Computed values

a-SiO2 with an OH site density of 4.1 sites/nm², reaction O-H* + Mo(NtBu)2(NMe2)2 → O-Mo(NtBu)2(NMe2)* + HNMe2 (Mo(NtBu)2(NMe2)2 = bis(tert-butylimido)bis(dimethylamido)molybdenum) at a full inhibitor layer of trimethoxy(propyl)silane (bound by Si(nPr)(OMe)3 + H* → SiC5H13O2* + CH4O; 2.8 per nm²), less one molecule per cell,, surface cell area 1.45 nm²; ωB97M-V//r2SCAN+rVV10 (remark: not checked against measurements; one patch of a glass that a learned potential made; the slab has a lower form); ETS relative to the separated reactants -0.40 eV; activation energy Ea referenced to the adsorbed state 0.69 eV; reaction energy before product desorption, relative to the separated reactants -1.18 eV; reaction energy from the separated reactants to the separated products -0.04 eV
a-HfO2 with an OH site density of 6.7 sites/nm², reaction [C2H3O2]* + Hf(MeCp)2Me2 → Me* + [C2H3O2]Hf(MeCp)2Me* (Hf(MeCp)2Me2 = dimethylbis(methylcyclopentadienyl)hafnium) at a full inhibitor layer of acetic acid (bound by AcOH + OH* → C2H3O2* + H2O; 6.7 per nm²), surface cell area 1.19 nm²; rev-vdW-DF2//r2SCAN+rVV10 (remark: not checked against measurements; from a constrained structure, not a true saddle; one patch of a glass that a learned potential made); ETS relative to the separated reactants 1.39 eV; activation energy Ea referenced to the adsorbed state 2.12 eV
amorphous Si3N4 with surface densities of 4.3 NH2 and 4.3 NH per nm², reaction [C5H7O2]* + Ru(EtCp)2 → EtCp* + [C5H7O2]Ru(EtCp) (Ru(EtCp)2 = bis(ethylcyclopentadienyl)ruthenium) at a full inhibitor layer of acetylacetone (enol) (bound by Hacac + NH2* → C5H7O2* + NH3; 3.4 per nm²), less one molecule per cell,, surface cell area 1.16 nm²; rev-vdW-DF2//r2SCAN+rVV10 (remark: not checked against measurements; from a constrained structure, not a true saddle; its edge-sharing tetrahedra may be unusually reactive; one patch of a glass that a learned potential made; the slab has a lower form); ETS relative to the separated reactants 5.72 eV; activation energy Ea referenced to the adsorbed state 6.48 eV
clean (0001) surface of ruthenium, reaction [C5H9O2]* + HfCp(NMe2)3 → NMe2* + [C5H9O2]Hf(C5H5)(NMe2)2* (HfCp(NMe2)3 = (cyclopentadienyl)tris(dimethylamido)hafnium) at a full inhibitor layer of pivalic acid (bound by tBuCOOH → C5H9O2* + ½ H2; 3.8 per nm²), less one molecule per cell,, surface cell area 1.57 nm²; rev-vdW-DF2//r2SCAN+rVV10 (remark: not checked against measurements; from a constrained structure, not a true saddle); ETS relative to the separated reactants 2.17 eV; activation energy Ea referenced to the adsorbed state 2.79 eV
H-free a-SiO_xC_y with 9 at.% C (cell composition Si42C10O64), reaction Si-C + NH3 → Si-NH2 + H-C of one molecule with one Si-C bond, one representative site: d(Si–C) = 1.97 Å, attacked Si neighbors 3 O + 1 C, leaving C neighbors 4 Si, ∠Si–C–Si = 100°, 110°, 111° from this bond; rev-vdW-DF2 on r2SCAN+rVV10 geometries (remark: barely checked against measurements; the glass is a bond-switching model; probably about 0.2 eV too low, to judge by coupled cluster on molecules); energy of the transition state with respect to the separated reactants (free molecule and glass) 3.40 eV
amorphous Si2N2O surface model with NH2, OH and NH groups at respective areal densities of 1.7, 3.4 and 3.4 nm⁻², reaction O-H* + SiHCl3 → O-SiHCl2* + HCl, surface cell area 1.18 nm²; ωB97M-V//r2SCAN+rVV10 (remark: r2SCAN+rVV10 missed its lab check on barriers; its edge-sharing tetrahedra may be unusually reactive; one patch of a glass that a learned potential made; the slab has a lower form); ETS relative to the separated reactants -0.11 eV
amorphous organosilicate dielectric (SiCOH) with a CH2 bridge fraction of 0.25 (model composition Si32C16O48H32), reaction Si-O + H2 → Si-H + H-O of one molecule with one Si-O bond, at one Si–O–Si linkage of 138°, 1.63 Å breaking bond selected for a low-energy saddle point, target Si bonded to 3 O and 1 C, leaving O to 2 Si; r2SCAN on r2SCAN+rVV10 geometries (remark: barely checked against measurements; the glass is a bond-switching model; probably about 0.2 eV too low, to judge by coupled cluster on molecules); energy of the transition state with respect to the separated reactants (free molecule and glass) 2.26 eV; ETS − E(lowest state of the molecule beside the bond) 2.30 eV
bare Cu(111), reaction [C4H10N]* + HfCp(NMe2)3 → NMe2* + [C4H10N]Hf(C5H5)(NMe2)2 (HfCp(NMe2)3 = (cyclopentadienyl)tris(dimethylamido)hafnium) at a full inhibitor layer of butylamine (bound by BuNH2 → C4H10N* + ½ H2; 6.1 per nm²), 1.48 nm² cell; rev-vdW-DF2//r2SCAN+rVV10 (remark: not checked against measurements; a surface atom is drawn up, over an unknown barrier; an inhibitor lifts off the surface, over an unknown barrier; from a constrained structure, not a true saddle); ETS relative to the separated reactants 2.40 eV; activation energy Ea referenced to the adsorbed state 2.82 eV